DFT results

When gaseous Ni(OH)(iPr-amd) (name: (N,N'-diisopropylacetamidinato)(hydroxo)nickel) is calculated with B2GP-PLYP-D3(BJ)//ωB97X-D3(BJ) (remark: not checked against measurements; the double hybrid and the other functionals disagree; spin-contaminated; an electronic state is unsure), the vertical EA is -0.40 eV. When gaseous NiF(iPr-amd) (name: (N,N'-diisopropylacetamidinato)fluoronickel) is calculated with ωB97M-V//ωB97X-D3(BJ) (remark: not checked against measurements; the double hybrid and the other functionals disagree), the vertical EA is 0.84 eV.